Calculated properties

At the MS2 level, GeSi5 (P2/c) (+3% biaxial strain in the (001) plane) shows an electron band mass of 0.29 m_0.